Computed values

Calculations on monoclinic ordered Mg₀.₁₂₅Zn₀.₈₇₅Te in Pm, #6 with SCAN (remark: doubtful: it includes the strain energy of another functional's geometry) yield a formation energy of -0.52 eV per atom.